Calculations on the intrinsic stacking fault on (111) in a random fcc Ag0.5Pd0.5 alloy (without segregation) with r2SCAN meta-GGA (remark: rough) yield a fault-normal expansion of 0.02 angstrom.

With r2SCAN meta-GGA, we obtain for the I1 stacking fault on (0001) in Hf (P63/mmc) (remark: rough) an expansion normal to the fault plane of 0.06 angstrom.

Calculations on the I1 stacking fault on (0001) in ZnO (P63mc) (with 2×10²⁰ free electrons per cm³) with r2SCAN meta-GGA yield an expansion normal to the fault plane of 0.013 angstrom.

Calculations on the antiphase boundary on (110) in ZnSe (F-43m) (after sliding sideways from the ideal structure, with 2×10²⁰ free electrons per cm³) with r2SCAN meta-GGA yield an expansion normal to the fault plane of 0.154 angstrom.

Calculations on the I1 stacking fault on (0001) in Ru (P63/mmc, No. 194) (under 3% compressive strain along the plane's normal, counting the work against that constant stress) with r2SCAN meta-GGA (remark: rough) yield an expansion normal to the fault plane of 0.03 angstrom.

Calculations on the I2 stacking fault on (0001) in Re (P63/mmc, No. 194) (under 2% tensile biaxial strain in the plane) with r2SCAN meta-GGA (remark: rough) yield an expansion normal to the fault plane of 0.01 angstrom.

Calculations on the antiphase boundary on (110) in CSi (F-43m, No. 216) (after sliding sideways from the ideal structure, with 10×10²⁰ free holes per cm³) with r2SCAN meta-GGA yield an expansion normal to the fault plane of 0.063 angstrom.

Calculations on the intrinsic stacking fault on (111) in BN (F-43m, No. 216) (with 2×10²⁰ free holes per cm³) with r2SCAN meta-GGA yield an expansion normal to the fault plane of 0.038 angstrom.

Calculations on the intrinsic stacking fault on (111) in CdTe (F-43m) (under 3% tensile strain along the plane's normal, counting the work against that constant stress) with r2SCAN meta-GGA yield an expansion normal to the fault plane of 0.014 angstrom and an electron potential-energy step across the fault, towards the cation face of 0.010 eV.

Calculations on the I1 stacking fault on (0001) in BeO (P63mc, No. 186) (under 2% tensile biaxial strain in the plane) with r2SCAN meta-GGA yield an expansion normal to the fault plane of 0.008 angstrom and an electron potential-energy step across the fault, towards the cation face of -0.166 eV.

Calculations on the intrinsic stacking fault on (111) in GaSb (F-43m, No. 216) with r2SCAN meta-GGA yield an expansion normal to the fault plane of 0.027 angstrom and an electron potential-energy step across the fault, towards the cation face of -0.018 eV.

Calculations on the intrinsic stacking fault on (111) in BeSe (F-43m, No. 216) with r2SCAN meta-GGA yield an expansion normal to the fault plane of 0.035 angstrom and an electron potential-energy step across the fault, towards the cation face of -0.011 eV.

With r2SCAN meta-GGA, we obtain for the coherent twin boundary on (10-12) in Y (P63/mmc) (remark: rough) an expansion normal to the fault plane of -0.08 angstrom.

With r2SCAN meta-GGA, we obtain for the inversion domain boundary of Holt's type on (10-10) in GaAs (P63mc) an expansion normal to the fault plane of 0.051 angstrom.

With r2SCAN meta-GGA, we obtain for the intrinsic stacking fault on (111) in AlSb (F-43m) (with 2×10²⁰ free electrons per cm³) an expansion normal to the fault plane of 0.027 angstrom.

With r2SCAN meta-GGA, we obtain for the extrinsic stacking fault on (0001) in Zn (P63/mmc, No. 194) (remark: rough) an expansion normal to the fault plane of 0.02 angstrom.